Formula  Space group  System  Method  Remark  Electron affinity [eV]
HNiOCl  R3m  (010) surface, 6.5 Å film  HSE06  -  3.5
Ba$_5$Sb$_4$  Cmce  (001) face, 4.5 Å film  HSE06  -  1.8
Na2PdH6  Fm-3m  (111) surface, 16.7 Å film  r²SCAN+rVV10  -  2.6
HfIn$_2$O$_5$  -  (001)-oriented film, about 11 Å thick (on the ordered crystal's own axes)  rev-vdW-DF2  -  4.4
bismuth selenide (Bi$_2$Se$_3$)  R$\bar{3}$c  (0001) face, 6.5 Å film  PBEsol  -  3.9
MgCd2Se2Te  P3m1  (11-20) surface, 6.6 Å film  r2SCAN  -  3.6
Pb$_5$Se$_2$Te$_3$  R$\bar{3}$m  (11$\bar{2}$0) face, 8.9 Å film  r2SCAN  -  3.6
AgCsSe$_3$U  Cmcm  (110) face, 4.0 Å film  HSE06  -  3.0
Mo$_2$O$_{11}$TaV  R3m  ultrathin sheet, 2 layers  r²SCAN+D3(BJ)  doubtful  7.9
ZnAlAsSe  R3m  (11-20) surface, 6.0 Å film  PBEsol  -  4.6
Ga₆Te₄SeS  -  two-dimensional structure  LDA  doubtful  4.0
InAl2NAs2  Cm  (010) surface, 5.6 Å film  r2SCAN  -  4.3